the intermediate in the aqueous cleavage of the Si-Si bond of SiH(SiH3)2-SiH3 (a cluster model of silicon) by HF2⁻ with NH4⁺, 3 further explicit waters, etchant at 1 mol/L, its parts already together, associative path; at this point: adduct
functional: ωB97M-V/SMD//B3LYP-D4
Si-Si Wiberg bond order (bond to the leaving group): 0.82
intrinsic atomic orbital charge on the central Si: 0.32 e
intrinsic atomic orbital charge on the leaving Si: 0.20 e
Si-F Wiberg bond order (new bond): 0.24

t-phase (P42/nmc) ZrO2 with Y and Sc dopants on 6.25% and 6.25% of the cation sites and compensating vacancies on 3.12% of the O sublattice, stress-free, one quasi-random Zr28Y2Sc2O62 cell
functional: PBEsol
remark: not checked against measurements
mean optical permittivity: 5.45

Sc_Al–O_N complex at the 180° domain wall lying in the (10-10) plane of wurtzite AlN, the zigzag inversion boundary IDB*, charge +1, defect at (0.333, 0.667, 0) and (-0.333, 0.333, 0) of the non-polar parent's cell, one defect per 93 Å² of wall, wall moving held flat
functional: LDA on r²SCAN+rVV10 geometries
remark: not checked against measurements
barrier for the same area of wall without the defect: 2.976 eV

ZrO2 in the polar orthorhombic Pca2_1 phase, (011) film at -2% biaxial strain
functional: r²SCAN+rVV10
effective coordination number of Zr: 6.8
mean bond length of Zr: 2.134 Å
effective coordination number of O: 3.4
mean bond length of O: 2.133 Å

splitting of SiH2(CH3)2* into co-products SiH2CH3* and CH3* on the (111) face of copper
functional: harmonic transition-state theory on RPBE//rev-vdW-DF2
remark: only an estimate, as no saddle converged; the reactant is unbound in this method, so this means little
log10 of the forward rate constant in s⁻¹ (200 °C): 0.8
log10 of the forward rate constant in s⁻¹ (300 °C): 2.9
log10 of the forward rate constant in s⁻¹ (400 °C): 4.3

Si–Si bond cleavage by aqueous F⁻ at the (100)-like Si(OH)F-Si edge site of the H-terminated Si10 cage cluster, 3 further explicit waters, etchant at 1 mol/L, associative path
functional: ωB97M-V/C-PCM//B3LYP-D4
remark: this method missed its lab check
Gibbs energy barrier at 25 °C (largest rise from the reactants or any minimum reached first): 21.7 kJ/mol
log10 of the Eyring rate per bond in s⁻¹ (25 °C, 1 mol/L of etchant): 9.0

amorphous SiO2 film surface with an areal OH density of 4.1/nm², reaction MoOF4 → MoOF3* + F* at a full inhibitor layer of bis(dimethylamino)dimethylsilane (bound by SiMe2(NMe2)2 + H* → SiC4H12N* + C2H7N; 2.1 per nm²), 1.45 nm² cell, gas at 10 Pa
functional: transition-state theory on rev-vdW-DF2//r²SCAN+rVV10
remark: not checked against measurements; from a constrained structure, not a true saddle; one patch of a glass that a learned potential made; the slab has a lower form; with estimated vibrations
log10 of the rate constant of the reaction from the adsorbed state in s⁻¹ (400 °C): -0.2

cubic GaAs (gallium arsenide) [F-43m], interstitial Cu at the coherent twin boundary on (111), a rotation twin, charge +1
functional: r²SCAN (VASP)
remark: not checked against measurements; uncertain by about 0.005 eV from the potential step across the fault
segregation energy (on the lowest site in the fault, negative if bound, from the side of the polar fault on which the guest's energy is lower): -0.050 eV

InGaZnO4 in a low-density amorphous state at 5.24 g/cm³, O atom (of a hydroxyl; neighbours Ga at 1.85 Å (which has 4 O), In at 2.15 Å (3 O); H at 0.998 Å; 1.0 Å from the defect) at interstitial H (charge -1; as a hydroxyl; nearest metals Ga at 2.5 Å, Zn at 2.5 Å, In at 2.7 Å, Zn at 3.0 Å and In at 3.1 Å)
functional: r2SCAN
remark: such values missed their lab check; a learned potential made the glass; it may ionize in a larger cell; metals trap two of the electrons, and in HSE06 such forms are almost never as stable as charge +1; includes a lasting rearrangement of the glass
quadrupole coupling C_Q of ¹⁷O: 6.89 MHz
field-gradient asymmetry η: 0.55

gaseous SiF2(NH2)2, name: diaminodifluorosilane
functional: PBE0-D3(BJ)//ωB97X-D3(BJ)
remark: not checked against measurements
vertical ionization energy: 10.42 eV
adiabatic ionization energy: 9.46 eV

the gas-phase dissociation Ge(NH2)2⁺ → Ge(NH2)⁺ + NH2
functional: ωB97M-V//ωB97X-D3(BJ)
remark: not checked against measurements
dissociation energy at 0 K: 1.67 eV

reaction (EtCp)* → cyclo[C(CHCH3)CHCHCHCH]* + H* on Al/Ni-terminated NiAl(110)
functional: harmonic transition-state theory on rev-vdW-DF2
remark: this method missed its lab check on barriers
log10 of the forward rate constant in s⁻¹ (200 °C): 5.9
log10 of the forward rate constant in s⁻¹ (300 °C): 7.1
log10 of the forward rate constant in s⁻¹ (400 °C): 8.0
log10 of the backward rate constant in s⁻¹ (300 °C, per site at unit coverages): 8.0